Calculated properties

Formula	Symmetry	System	Method	Remark	Result
α-quartz SiO2(0001) with 9.7 F per nm²	-	etch step (*O)SiF3 + Cl2(g) → *OCl + SiClF3(g) (Cl2 breaking the last Si-O back bond; once the site has reacted with 1 HF), 1.44 nm² cell	transition-state theory on rev-vdW-DF2//r²SCAN+rVV10	r2SCAN+rVV10 missed its lab check on barriers; a lower path may exist	log10 of the rate of crossing the barrier in s⁻¹ (from the gas at 1 Torr, per free site, 25 °C) -38.5; log10 of the rate of crossing the barrier in s⁻¹ (from the gas at 1 Torr, per free site, 250 °C) -21.1; log10 of the rate of crossing the barrier in s⁻¹ (from the gas at 1 Torr, per free site, 600 °C) -11.7; log10 of the rate constant of crossing the barrier in s⁻¹ (from the adsorbed state, 25 °C) -31.5; log10 of the rate constant of crossing the barrier in s⁻¹ (from the adsorbed state, 250 °C) -13.2
gaseous PtMe2(cod)	-	name: (1,5-cyclooctadiene)dimethylplatinum	binary-encounter-Bethe (BEB) theory on G0W0 levels//ωB97X-D3(BJ)	not checked against measurements	peak total electron-impact ionization cross section 36.8 Å²; electron energy at the peak of the ionization cross section 70 eV
theta-aluminum(III) oxide	-	Si$_{Al}$–V$_{O}$ center, charge 0, spin 1/2, on the Al site with 4 O at a mean 1.77 Å and the O site with 3 Al at a mean 1.79 Å, about C1 symmetry, nucleus: Al with 3 O at 1.81 to 1.87 Å and 1 Si at 2.45 Å, 2.99 Å from the atom with the most spin	HSE	the isotropic part lacks core polarization	principal ²⁷Al hyperfine value (smallest in size) 26.8 MHz; principal ²⁷Al hyperfine value (middle in size) 30.6 MHz; principal ²⁷Al hyperfine value (largest in size) 82.1 MHz
SiF$_3$-OSi(OH)F$_2$ + H2O + H$_3$PO$_4$ (aq), TS3 of Si-O hydrolysis, SiO$_2$ cluster model	-	3 further explicit waters, etchant at 1 mol/L, associative path; at this point: H transfer	ωB97M-V/SMD//B3LYP-D4	-	Si-O Wiberg bond order (bond to the leaving group) 0.38; intrinsic atomic orbital charge on the central Si 2.03 e; intrinsic atomic orbital charge on the leaving O -0.91 e
vacant O site near the boundary between non-crystalline ZrO$_2$ and non-crystalline SiO$_2$	-	0.3 Å into the a-ZrO$_2$ from interface 1	r²SCAN	one site in one model; shallow levels aren't counted; a lower structure may be missing	stable charge with the Fermi level at the VBM of amorphous ZrO2 2 e; stable charge with the Fermi level at the CBM of amorphous ZrO2 -1 e
substitutionally Bi-doped Σ9 (221)[1$\bar{1}$0] symmetric tilt boundary in fcc Al	-	GB coverage of one Bi atom per 0.48 nm², uniaxial strain along the GB normal at 0 K with no lateral strain, 80-site bicrystal supercell, shortest dimension 5.6 Å, 14 Å between GBs, zero strain at the solute-free bicrystal length, positive in tension	r²SCAN	-	normal stress (at 0% strain) -2.1 GPa; normal stress (at 3% strain) 1.2 GPa
a-In–Ga–Zn–O with cation ratio In:Ga:Zn = 2:3:1	-	In atom (bonded to 5 O; 3.46 Å from the defect) at an O vacancy holding one H (charge +1; as H on metal; the missing O was bonded to 1 In and 2 Ga; nearest metals Ga at 1.6 Å, In at 2.5 Å, Ga at 2.8 Å, Ga at 2.8 Å and In at 3.2 Å)	r²SCAN	such values missed their lab check, which had only other elements; a learned potential made the glass; includes a lasting rearrangement of the glass	quadrupole coupling C_Q of ¹¹⁵In -244 MHz; field-gradient asymmetry η 0.69
grain boundary diffusion of N along the Σ3(111)[1$\bar{1}$0] symmetric tilt boundary of fcc Cu	-	-	RPBE	the same calculation in r2SCAN missed its lab check	energy of the substitutional N above the most stable state of N there 0.72 eV; energy of the interstitial N above the most stable state of N there 0.00 eV
NH$_2$/NH-terminated β-Si$_3$N$_4$(0001) (6.0 NH$_2$ nm⁻², 6.0 NH nm⁻²)	-	band of the symmetric N-H stretch of hydrogen-bonded NH2 bonded to Ru and Si (one mode per cell) at the reacting site after the step Ru(dmbd)(CO)3 → Ru(dmbd)(CO)2* + CO (dmbd = 2,3-dimethylbutadiene), computational cell 1.5 nm² in area	r²SCAN+rVV10	the product may have lower forms	mean length of the stretching bonds 1.023 Å; Cartesian force constant between the bond's two atoms (along the bond) 37.6 eV/Å²; hydrogen-bond length from H to N 2.16 Å
bond-breaking step HCOOH* → HCOO* + hydrogen adatom on iridium (111) with a preadsorbed CH$_2$CHCH$_2$ density of 2.9 nm⁻²	-	slab area 1.03 × 10⁻¹⁴ cm² per cell	r²SCAN+rVV10//rev-vdW-DF2	not checked against measurements	reaction energy (each species adsorbed separately) -0.96 eV
a-GaZnO (Ga:Zn = 5:1)	-	O atom (bonded to 3 Ga; 2.97 Å from the defect) at interstitial H (charge -1; as H on metal; nearest metals Ga at 1.5 Å, Zn at 2.2 Å, Ga at 2.7 Å, Ga at 3.0 Å and Ga at 3.3 Å)	HSE06 on r²SCAN geometries	such values missed their lab check; a learned potential made the glass; usually not the lowest form at this charge; includes a lasting rearrangement of the glass	quadrupole coupling C_Q of ¹⁷O 4.20 MHz
bare Mo(110) slab	-	surface Mo atom (bonded to 10 Mo, and to I and Ti of the adsorbate; 0.1 Å above the adsorbate-free surface's top heavy atom; one of 2 alike) beside intact adsorbed TiI4, surface coverage 0.89 nm⁻²	r²SCAN on r²SCAN+rVV10 geometries	partly dissociated, with a bond stretched by over 18%; at best metastable, as a reacted form is lower	Bader charge of Mo (ground state) 0.11 e; Bader charge of Mo (with the core hole, counting its charge) -0.34 e
H_i near SiO$_2$/4H-SiC on the polar (0001) and (0001̄) faces (model 3)	-	depth 5.0 Å in the amorphous SiO$_2$ from interface 1 with the Si-face (0001) 4H-SiC, bonds to 1 O when charged +1, to 1 Si when charged -1	HISS	one site in one model; the same calculation in HSE06 missed its lab check	effective correlation energy U (charge 0) -1.03 eV
In DB (neighbors: 2 P, 1 O) near the Al$_2$O$_3$/InP(001) interface (In-terminated InP)	-	0.4 Å into the InP from interface 2, the lower cation-terminated (001) face of InP against Al2O3, total charge 0, reaction: In-H + H′2 → In-H′ + HH′	HSE	one path at one site in one model; the products have a lower arrangement; not checked against measurements	energy of the final state relative to the neutral passivated site alone and H2 in the gas 0.37 eV
Ta(NtBu)(NEt2)3 adsorbed on hydroxylated rutile SnO2(110), with 4.7 terminal OH and 4.7 bridging OH per nm²	-	0.58 intact molecules per nm²	rev-vdW-DF2//r²SCAN+rVV10	not checked against measurements; the gap nearly closes, so it's sensitive to the cell and method; depends on the slab's thickness; at best metastable, as a reacted form is lower in r2SCAN+rVV10	adsorption energy (negative if bound) -0.98 eV
Sn–O bond cleavage in SnF$_3$-OSn(OH)$_3$ (a cluster model of SnO$_2$) by HF in aqueous solution	-	3 additional explicit waters, etchant concentration 1 mol/L, via initial coordination of the entering group to the metal	ωB97M-V/C-PCM//B3LYP-D4	this method missed its lab check; the change with temperature is unreliable; the metal has fewer neighbors than in many solids, so may react far more easily than its film; the metal may hold too few waters; ωB97M-V's barriers on metals are below measured ones; forms with a further bridge, which can be much lower, were left out	log10 of the Eyring rate per bond in s⁻¹ (80 °C, 1 mol/L of etchant) 1.9
P on 1L 1T-PtSe$_2$ (one adsorbed atom)	-	-	r²SCAN+rVV10	the adatom is metastable, as it's lower once it enters or rearranges the surface	distance to the nearest Se atom (at its lowest site) 2.21 Å; height above the clean surface's outermost atom (at its lowest site) 0.99 Å; Bader charge (at its lowest site) 0.26 e; magnitude of its Hirshfeld spin moment (at its lowest site) 0.56 μB
B3 aluminium arsenide	-	Be$_{Al}$–Be$_{Al}$ center, lowest-energy configuration for each charge state	HSE	not checked against measurements	lowest principal value of the elastic dipole (positive if it expands the crystal) (charge -1, Fermi level at the valence band top) -12.9 eV; middle principal value of the elastic dipole (positive if it expands the crystal) (charge -1, Fermi level at the valence band top) -8.3 eV; highest principal value of the elastic dipole (positive if it expands the crystal) (charge -1, Fermi level at the valence band top) -8.1 eV
a-In–Ga–Zn–O with cation ratio In:Ga:Zn = 1:2:1	-	O atom (bonded to 2 In and 2 Ga; to 2 In and 1 Ga without the defect; 3.05 Å from the defect) at an O vacancy with two H 2.2 and 4.7 Å away (charge +2; as one H on metal and a hydroxyl; the missing O was bonded to 2 In, 1 Ga and 1 Zn; the metals nearest to the vacant site are Zn at 2.0 Å, Ga at 2.1 Å, In at 2.5 Å, In at 2.9 Å and Ga at 3.2 Å)	r²SCAN	such values missed their lab check; a learned potential made the glass	quadrupole coupling C_Q of ¹⁷O -3.46 MHz; field-gradient asymmetry η 0.23
β-Ga2O3	C2/m	Fe on Ga's site next to Li on Ga's site, charge 0, spin 5/2, on the Ga site with 4 O at a mean 1.84 Å and the Ga site with 6 O at a mean 2.00 Å, about C1 symmetry, nucleus: O with 2 Ga at 1.85 to 1.97 Å and 1 Fe at 1.93 Å, 1.93 Å from the atom with the most spin	HSE	-	principal ¹⁷O hyperfine value (smallest in size) -8.77 MHz; principal ¹⁷O hyperfine value (middle in size) -9.88 MHz; principal ¹⁷O hyperfine value (largest in size) -12.6 MHz; core-polarization part of the isotropic ¹⁷O hyperfine coupling 1.85 MHz
w-AlN(0001) capacitor (Pt(111) electrodes, shorted, V = 0)	-	8 cation planes thick, fcc Pt strained to fit the film, single domain, with 1/3 O added for each outermost cation at its top interface, polarized toward the top interface	LDA on r²SCAN+rVV10 geometries	not checked against measurements; an electrode reconstructed; an interface reacted; an electrode reconstructed in the reference capacitor	shift of the top interface's electron barrier from the stoichiometric interface's -1.20 eV
bimolecular gas-phase exchange IrCl(CO)$_3$ + SiH$_2$Cl$_2$ → IrH(CO)$_3$ + SiHCl$_3$	-	-	ωB97X-D3(BJ)	-	Ir-Cl distance (reacting bond in the first reactant) 2.33 Å; Ir-Cl Mayer bond order (reacting bond in the first reactant) 0.75; Hirshfeld charge on the Ir in the first reactant 0.00 e; Si-H distance (reacting bond in the second reactant) 1.47 Å; Si-H Mayer bond order (reacting bond in the second reactant) 0.94; Hirshfeld charge on the Si in the second reactant 0.35 e
the reaction PF3* → PF2* + F* on Al-terminated NiAl(100)	-	-	harmonic transition-state theory on optB88-vdW//rev-vdW-DF2	the same calculation in rev-vdW-DF2 missed its lab check on barriers; an adsorbate has partly split; further bonds break past the saddle	log10 of the backward rate constant in s⁻¹ (300 °C, per site at unit coverages) -4.1
MgO$_2$Zn	Pmc2$_1$	Li$_{Mg}$ defect, ordered alloy	DD-RSH-CAM	the host's gap may be too wide; this method missed its lab check	transition level above valence band (+1/0) 1.58 eV; transition level below conduction band (+1/0) 4.15 eV; transition level above valence band (0/-1) 2.42 eV; transition level below conduction band (0/-1) 3.31 eV
a-GaZnO (Ga:Zn = 2:1)	-	O atom (bonded to 2 Ga and 1 Zn; 2.87 Å from the defect) at an O vacancy with one H 2.8 Å away (charge -1; as H on metal; the missing O was bonded to 2 Ga and 1 Zn; the metals nearest to the vacant site are Ga at 1.5 Å, Ga at 1.5 Å, Zn at 2.6 Å, Ga at 3.5 Å and Zn at 3.5 Å)	HSE06 on r²SCAN geometries	such values missed their lab check; a learned potential made the glass; metals trap two of the electrons	quadrupole coupling C_Q of ¹⁷O 5.18 MHz
Mg-substituted 3C-SiC (F-43m, 1.56% of the C sublattice, dopant concentration 7.6×10²⁰ cm⁻³)	-	neutral dopant in a 3m configuration, repeated periodically, cell clamped at the dopant-free r2SCAN lattice, SO coupling ignored	r²SCAN	not checked against measurements; another form is close in energy, and other methods may prefer it	shift on doping of the lowest level into which the conduction band edge splits -0.256 eV; spectral weight of the lowest level into which the conduction band edge splits 16 %; shift on doping of the second-lowest level into which the conduction band edge splits 0.027 eV; spectral weight of the second-lowest level into which the conduction band edge splits 82 %
wurtzite gallium mononitride	-	Al$_{Ga}$–B$_{Ga}$ center, charge +1, spin 1/2, about Cs symmetry, nucleus: Ga with 4 N at 1.93 to 1.95 Å, 1.94 Å from the atom with the most spin, mean of 2 alike	HSE	the isotropic part lacks core polarization	principal ⁶⁹Ga hyperfine value (smallest in size) -96.1 MHz; principal ⁶⁹Ga hyperfine value (middle in size) -97.5 MHz; principal ⁶⁹Ga hyperfine value (largest in size) -98.5 MHz
Si$_{0.5}$Ge$_{0.5}$(100) slab with one Si-bound OH and one Ge-bound H per dimer, alternating between the two sides of the row	-	surface O atom (bonded to Si, and to Ti of the adsorbate; level with the adsorbate-free surface's top heavy atom) beside the adsorbed product of the step O-H* + TiCl4 → O-TiCl3* + HCl, surface coverage 0.82 nm⁻²	PBEsol ΔSCF on r²SCAN+rVV10 geometries	its lab check passed, but had no case like this; one random arrangement of the alloy; the product may have lower forms; less sure, as electrons probably drifted into a level that the hole pulls down	core-level O 1s binding energy (from the vacuum level of the adsorbate-free surface, calibrated to one measured line) 536.05 eV
hafnium zirconate	Pc	N$_{O}$–W$_{Hf}$ center, ordered alloy, ground-state structure in each charge state	r²SCAN	not checked against measurements	lowest principal value of the elastic dipole (positive if it expands the crystal) (charge +1, Fermi level at the valence band top) -6.8 eV; middle principal value of the elastic dipole (positive if it expands the crystal) (charge +1, Fermi level at the valence band top) -4.8 eV; highest principal value of the elastic dipole (positive if it expands the crystal) (charge +1, Fermi level at the valence band top) 1.3 eV
free-standing slab model of the anatase (I41/amd) TiO$_2$ (101) surface containing 6 cation layers	-	1 Ce_Ti in a bare 2×1 cell of 39 Å², dopants in the innermost layers	r²SCAN+rVV10	not checked against measurements; the k-mesh can miss a band edge	ionisation energy (face with the higher vacuum level) 7.69 eV; ionisation energy (face with the lower vacuum level) 7.65 eV; electron affinity (face with the higher vacuum level) 5.05 eV; electron affinity (face with the lower vacuum level) 5.01 eV; theoretical band gap (counting any surface states) 2.64 eV
a-In–Ga–Zn–O with cation ratio In:Ga:Zn = 1:4:1	-	O atom (bonded to 3 Ga; 3.68 Å from the defect) at an O vacancy (charge +2; the missing O was bonded to 3 Ga; nearest metals Ga at 1.7 Å, Ga at 2.3 Å, Ga at 2.3 Å, Ga at 3.4 Å and Ga at 3.6 Å)	r²SCAN	not checked against measurements; a learned potential made the glass; without the cell's charged background, about 0.2 eV higher per unit of positive charge; with the core hole its sign may differ	initial-state O 1s binding-energy shift (relative to its element's mean in the defect-free film) -0.07 eV; initial-state O 1s binding-energy shift (relative to the same atom without the defect) -0.26 eV
EI channel yielding a rearranged dimethylacetamidinate ion Me-amd⁺ and neutral TiCl$_3$ from gas-phase TiCl$_3$(Me-amd), with 2 electrons outgoing	-	Me-amd: N,N'-dimethylacetamidinato	PBE0-D3(BJ)//ωB97X-D3(BJ)	not checked against measurements	thermochemical threshold energy at 0 K 11.66 eV